Simulation summary

formula & space group & functional & result \\
\hline
Remeika phase Sn13Co4Pr3 & - & DFT-r2SCAN & mean atoms-in-molecules (AIM) basin volume for Pr 21.1 Å^3; mean atoms-in-molecules (AIM) basin volume for Co 15.3 Å^3; mean atoms-in-molecules (AIM) basin volume for Sn 24.5 Å^3 \\
Zr3Ag & Pm-3n & DFT-r2SCAN & mean atoms-in-molecules (AIM) basin volume for Zr 19.4 Å^3; mean atoms-in-molecules (AIM) basin volume for Ag 27.1 Å^3 \\
AgMg3Ca4 & #123 & DFT-r2SCAN & mean atoms-in-molecules (AIM) basin volume for Ca 17.5 Å^3; mean atoms-in-molecules (AIM) basin volume for Mg 42.0 Å^3; mean atoms-in-molecules (AIM) basin volume for Ag 40.7 Å^3 \\
Ca2AcPaSe6 & R3 & r²SCAN+rVV10 & mean atoms-in-molecules (AIM) basin volume for Ca 14.2 Å^3; mean atoms-in-molecules (AIM) basin volume for Ac 26.7 Å^3; mean atoms-in-molecules (AIM) basin volume for Pa 20.3 Å^3; mean atoms-in-molecules (AIM) basin volume for Se 38.9 Å^3 \\
RhPt2Cu8 & C2/m & DFT-r2SCAN & mean atoms-in-molecules (AIM) basin volume for Rh 15.7 Å^3; mean atoms-in-molecules (AIM) basin volume for Pt 17.1 Å^3; mean atoms-in-molecules (AIM) basin volume for Cu 10.9 Å^3 \\
Na2CsSbCl6 & #146 & r²SCAN+rVV10 & mean atoms-in-molecules (AIM) basin volume for Cs 38.6 Å^3; mean atoms-in-molecules (AIM) basin volume for Na 9.1 Å^3; mean atoms-in-molecules (AIM) basin volume for Sb 20.1 Å^3; mean atoms-in-molecules (AIM) basin volume for Cl 34.7 Å^3 \\
C3H5ClN2O & #14 & r²SCAN+rVV10 & mean atoms-in-molecules (AIM) basin volume for C 10.0 Å^3; mean atoms-in-molecules (AIM) basin volume for H 4.1 Å^3; mean atoms-in-molecules (AIM) basin volume for O 15.0 Å^3; mean atoms-in-molecules (AIM) basin volume for N 11.3 Å^3; mean atoms-in-molecules (AIM) basin volume for Cl 33.1 Å^3 \\
GaZn6Ru2 & #12 & DFT-r2SCAN & mean atoms-in-molecules (AIM) basin volume for Ru 17.4 Å^3; mean atoms-in-molecules (AIM) basin volume for Zn 12.8 Å^3; mean atoms-in-molecules (AIM) basin volume for Ga 12.2 Å^3 \\
InZnTlSe3 & #11 & r²SCAN+rVV10 & mean atoms-in-molecules (AIM) basin volume for Tl 30.2 Å^3; mean atoms-in-molecules (AIM) basin volume for Zn 13.3 Å^3; mean atoms-in-molecules (AIM) basin volume for In 17.1 Å^3; mean atoms-in-molecules (AIM) basin volume for Se 31.8 Å^3 \\
CdSb2H4F16 & P-1 & r²SCAN+rVV10 & mean atoms-in-molecules (AIM) basin volume for Cd 14.3 Å^3; mean atoms-in-molecules (AIM) basin volume for Sb 8.2 Å^3; mean atoms-in-molecules (AIM) basin volume for H 0.9 Å^3; mean atoms-in-molecules (AIM) basin volume for F 15.1 Å^3 \\
Nb3Ti4 & #11 & DFT-r2SCAN & mean atoms-in-molecules (AIM) basin volume for Ti 14.5 Å^3; mean atoms-in-molecules (AIM) basin volume for Nb 21.8 Å^3 \\
CrCoO4H2 & #164 & r²SCAN+U & mean atoms-in-molecules (AIM) basin volume for Co 7.6 Å^3; mean atoms-in-molecules (AIM) basin volume for Cr 7.5 Å^3; mean atoms-in-molecules (AIM) basin volume for O 11.7 Å^3; mean atoms-in-molecules (AIM) basin volume for H 1.2 Å^3 \\
ZrCuSiAs-type MnLaAsO & - & DFT-r2SCAN & mean atoms-in-molecules (AIM) basin volume for La 20.0 Å^3; mean atoms-in-molecules (AIM) basin volume for Mn 13.9 Å^3; mean atoms-in-molecules (AIM) basin volume for As 29.5 Å^3; mean atoms-in-molecules (AIM) basin volume for O 13.5 Å^3 \\
K3LaTh2Te6 & C2/m & r²SCAN+rVV10 & mean atoms-in-molecules (AIM) basin volume for K 22.0 Å^3; mean atoms-in-molecules (AIM) basin volume for La 24.6 Å^3; mean atoms-in-molecules (AIM) basin volume for Th 25.5 Å^3; mean atoms-in-molecules (AIM) basin volume for Te 49.5 Å^3 \\
Nb2La3N6 & #139 & DFT-r2SCAN & mean atoms-in-molecules (AIM) basin volume for La 19.2 Å^3; mean atoms-in-molecules (AIM) basin volume for Nb 11.4 Å^3; mean atoms-in-molecules (AIM) basin volume for N 14.5 Å^3 \\
InAuPtPd & #47 & DFT-r2SCAN & mean atoms-in-molecules (AIM) basin volume for Pd 15.9 Å^3; mean atoms-in-molecules (AIM) basin volume for Pt 18.7 Å^3; mean atoms-in-molecules (AIM) basin volume for Au 18.0 Å^3; mean atoms-in-molecules (AIM) basin volume for In 14.0 Å^3 \\
PbO & I4/m & r²SCAN+rVV10 & mean atoms-in-molecules (AIM) basin volume for Pb 28.6 Å^3; mean atoms-in-molecules (AIM) basin volume for O 16.2 Å^3 \\
InAuNa2Cl6 & #1 & r²SCAN+rVV10 & mean atoms-in-molecules (AIM) basin volume for Na 9.3 Å^3; mean atoms-in-molecules (AIM) basin volume for Au 28.9 Å^3; mean atoms-in-molecules (AIM) basin volume for In 13.9 Å^3; mean atoms-in-molecules (AIM) basin volume for Cl 31.3 Å^3 \\
Ti6MnCu & I4/mmm & DFT-r2SCAN & mean atoms-in-molecules (AIM) basin volume for Ti 14.5 Å^3; mean atoms-in-molecules (AIM) basin volume for Mn 18.7 Å^3; mean atoms-in-molecules (AIM) basin volume for Cu 17.4 Å^3 \\
NbPt6Zn & P4/mmm & DFT-r2SCAN & mean atoms-in-molecules (AIM) basin volume for Nb 11.3 Å^3; mean atoms-in-molecules (AIM) basin volume for Pt 16.7 Å^3; mean atoms-in-molecules (AIM) basin volume for Zn 10.2 Å^3 \\
NiZnCuF6 & #102 & r²SCAN+U & mean atoms-in-molecules (AIM) basin volume for Cu 8.8 Å^3; mean atoms-in-molecules (AIM) basin volume for Zn 8.6 Å^3; mean atoms-in-molecules (AIM) basin volume for Ni 8.8 Å^3; mean atoms-in-molecules (AIM) basin volume for F 12.5 Å^3 \\
ZrSc3As4 & #65 & DFT-r2SCAN & mean atoms-in-molecules (AIM) basin volume for Sc 11.0 Å^3; mean atoms-in-molecules (AIM) basin volume for Zr 14.3 Å^3; mean atoms-in-molecules (AIM) basin volume for As 28.9 Å^3 \\
ZnP & #2 & DFT-r2SCAN & mean atoms-in-molecules (AIM) basin volume for Zn 14.3 Å^3; mean atoms-in-molecules (AIM) basin volume for P 22.2 Å^3 \\
potassium vanadyl phosphate & #19 & r²SCAN+U & mean atoms-in-molecules (AIM) basin volume for K 19.3 Å^3; mean atoms-in-molecules (AIM) basin volume for V 8.3 Å^3; mean atoms-in-molecules (AIM) basin volume for P 2.8 Å^3; mean atoms-in-molecules (AIM) basin volume for O 17.2 Å^3 \\